Relaxed structures from a DFT study of the reaction O-H* + Sn(OMe)4 → O-Sn(OMe)3* + MeOH (first ligand exchange) on hydroxylated α-Al2O3(0001), with 15.3 bridging OH per nm²

They can include metastable forms, forms that only their symmetry keeps from distorting, and reference structures, such as a clean host or a free molecule. Many lattices were held, and may come from another functional. Learned potentials proposed many of the starting structures, and made any amorphous part.

A slab (49 Al, 3 C, 29 H, 87 O and 1 Sn atoms), relaxed in r2SCAN+rVV10 with the first 35 atoms held:
169
Lattice="12.5758 0 0 -6.2879 10.891 0 0 0 25" pbc="T T F"
Al 0.001 0 6
Al 8.085 1.556 6
Al 3.594 3.112 6
Al -0.897 4.668 6
Al 7.187 6.224 6
Al 2.696 7.78 6
Al -1.796 9.335 6
O 11.002 0.59 6.137
O 1.299 1.069 6.137
O 3.871 1.453 6.137
O 6.511 2.146 6.137
O 9.383 2.625 6.137
O -0.621 3.009 6.137
O 2.019 3.702 6.137
O 4.892 4.181 6.137
O 7.464 4.565 6.137
O -2.472 5.258 6.137
O 0.401 5.737 6.137
O 2.972 6.121 6.137
O 5.612 6.814 6.137
O -4.091 7.293 6.137
O -1.519 7.677 6.137
O 1.121 8.369 6.137
O 3.994 8.848 6.137
O 6.565 9.233 6.137
O -3.37 9.925 6.137
O -0.498 10.404 6.137
O 2.074 10.788 6.137
Al 5.39 1.038 7.002
Al 0.899 2.594 7.002
Al 8.984 4.149 7.002
Al 4.492 5.705 7.002
Al 0.001 7.261 7.002
Al -4.49 8.817 7.002
Al 3.594 10.373 7.002
Al 2.695 0.517 7.277
Al 10.778 2.073 7.279
Al 6.291 3.632 7.277
Al 1.797 5.19 7.278
Al -2.695 6.743 7.278
Al 5.389 8.298 7.279
Al 0.901 9.854 7.279
O 4.274 0.068 8.284
O 6.785 0.561 8.277
O 9.599 0.933 8.276
O -0.215 1.625 8.286
O 2.294 2.117 8.277
O 5.104 2.486 8.276
O 7.869 3.179 8.278
O 10.385 3.668 8.279
O 0.613 4.043 8.282
O 3.372 4.733 8.272
O 5.89 5.227 8.273
O 8.701 5.598 8.276
O -1.109 6.29 8.284
O 1.397 6.78 8.281
O 4.209 7.155 8.275
O 6.974 7.847 8.278
O -3.09 8.338 8.273
O -0.281 8.711 8.275
O 2.48 9.404 8.276
O 4.993 9.895 8.275
O -4.774 10.27 8.281
Al 3.592 3.118 9.127
Al -0.899 4.667 9.145
Al -1.789 9.329 9.146
Al 8.087 1.555 9.153
Al 7.188 6.22 9.153
Al 2.699 7.785 9.16
Al 6.283 10.886 9.155
Al 5.394 1.041 9.606
Al 0.89 2.597 9.607
Al 8.975 4.148 9.609
Al 4.5 5.718 9.605
Al 0.01 7.26 9.614
Al -4.501 8.809 9.602
Al 3.589 10.371 9.612
O 4.703 4.077 10.437
O 2.978 6.34 10.445
O 8.356 0.127 10.456
O 11.189 0.478 10.464
O 1.113 0.977 10.471
O 3.846 1.68 10.459
O 6.688 2.044 10.464
O 9.196 2.519 10.459
O -0.613 3.23 10.492
O 2.178 3.586 10.49
O 7.464 4.793 10.462
O -2.284 5.146 10.453
O 0.222 5.611 10.486
O 5.81 6.707 10.454
O 8.313 7.186 10.454
O -1.513 7.901 10.462
O 1.313 8.259 10.455
O 3.808 8.745 10.458
O 6.57 9.463 10.465
O -3.185 9.801 10.457
O -0.689 10.3 10.464
Al 2.686 0.488 11.316
Al 10.765 2.06 11.395
Al 6.296 3.646 11.42
Al 1.835 5.228 11.38
Al -2.689 6.748 11.383
Al 5.389 8.286 11.416
Al 0.912 9.849 11.385
Al 8.048 1.584 11.722
Al 3.625 3.156 11.662
Al -0.943 4.67 11.697
Al 7.186 6.252 11.719
Al 2.705 7.802 11.744
Al -1.809 9.364 11.721
Al 6.255 10.888 11.732
O 4.067 0.036 12.592
O 6.917 0.448 12.588
H 4.854 0.618 12.588
O 9.586 1.098 12.563
O -0.464 1.508 12.635
O 5.123 2.684 12.552
O 7.666 3.109 12.619
O 10.512 3.553 12.594
H 8.421 3.722 12.648
O 3.104 4.597 12.617
O 6.018 5.154 12.568
O 8.727 5.776 12.557
O -1.305 6.212 12.608
O 1.545 6.681 12.564
H -0.563 6.847 12.591
O 4.233 7.374 12.597
O 6.798 7.776 12.605
O -2.932 8.237 12.605
H 7.553 8.387 12.632
O -0.277 8.888 12.563
O 2.266 9.329 12.613
O 5.125 9.766 12.587
O -4.749 10.502 12.562
H 4.418 6.427 12.704
H 3.021 9.941 12.657
H 0.285 2.1 12.763
O 2.527 2.062 12.78
O 0.522 4.303 12.838
H 3.099 1.476 13.312
H 7.267 0.193 13.445
H -2.556 7.956 13.443
H 9.757 1.338 13.475
H 5.1 2.939 13.49
H -1.705 3.312 13.453
H 6.196 4.917 13.481
H 0.312 5.028 13.457
H 8.866 6.015 13.474
H 1.76 6.502 13.498
H -0.069 9.088 13.476
H 5.353 9.412 13.451
H -4.635 10.764 13.478
Sn 2.262 3.765 14.223
O 4.05 3.338 15.038
O 1.612 5.503 15.022
H -0.864 2.243 15.096
O 1.173 2.507 15.31
H -0.381 3.897 15.576
C -0.145 2.829 15.691
H 3.817 1.443 15.904
C 4.164 2.458 16.143
H 5.221 2.402 16.426
C 1.851 5.786 16.388
H 2.905 6.029 16.571
H -0.295 2.57 16.746
H 1.242 6.65 16.678
H 3.591 2.806 17.011
H 1.573 4.941 17.034
